Computed values

CaGe, thin film exposing the (001) face, about 8 Å thick, with Sc for the outermost Ca by DFT (LDA) => work function Φ 4.1 eV
AgAl in R-3m, (10-11)-oriented surface, 5.1 Å film by DFT (LDA) (remark: doubtful: it includes the strain energy of another functional's geometry) => surface energy σ 1.1 J m⁻²
CoCuSn2 in P-3m1, (11-20)-oriented surface, 8.0 Å film by DFT-PBEsol => surface energy σ 1.3 J m⁻²
CaMg2Sb2 in P-3m1, (0001) surface, 22.4 Å film by DFT-PBEsol => CBM depth below vacuum 2.9 eV
HfGeO4 in Cmmm, (100)-oriented surface, 9.8 Å film by revTPSS (remark: doubtful: it includes the strain energy of another functional's geometry) => surface energy σ 1.1 J m⁻²
Nb2CN in P4/mmm, (110)-oriented surface, 8.8 Å film by DFT-PBEsol => work function Φ 3.5 eV
rock-salt LiCl in Fm-3m, (110) surface, 14.3 Å film by DFT-PBE => E_vac − E_VBM 6.7 eV
Al6Sb5As in Pm, neutral Sb vacancy (site 2 of 5), 24-atom cell by DFT-PBEsol (remark: doubtful) => total spin moment ms of the cell 0.391 μ_B, largest atomic spin magnetic moment 0.026 μ_B
In2Ga4As5Sb in P3m1 by DFT-PBEsol => formation energy from the elements -0.2 eV per atom
NaNO2 in Imm2, neutral point defect V_Na, 32-atom cell, from the pure elements by DFT-PBE => formation energy 3.9 eV
Ta2Nb4C3 in C2/m, (110)-oriented surface, 8.9 Å film by DFT (LDA) => surface energy σ 3.4 J m⁻²
Al2ClF5 in I4/mmm by DFT-r2SCAN => V/N 13 Å³ per atom
InGaPAs in Cm, Si substituting for P (next to 3 Ga and 1 In), 1 in 8 by DFT-PBE (remark: doubtful) => total spin moment ms of the cell 0.001 μ_B, largest atomic spin magnetic moment 0.000 μ_B
Cs4SnGeI7Cl5 in P1 by r²SCAN+D3(BJ)-ATM => formation energy from the elements -1.4 eV per atom
HfTiSi2, thin film exposing the (010) face, about 10 Å thick (on the ordered crystal's own axes), with Nb for the outermost Hf by DFT-PBE => mean nearest-neighbour (NN) spacing 2.504 Å, thickness between the outermost atoms 9.215 Å, distance from a substituted site to the nearest host atom in the film 2.477 Å
B11 TiCu, (001)-oriented surface, 11.7 Å film by DFT-PBE => work function Φ 4.2 eV